Calculated properties

crystal; space group; functional; energy of formation [eV per atom]
Zr₃SnO₇; P2₁, #4; DFT (r2SCAN); -3.21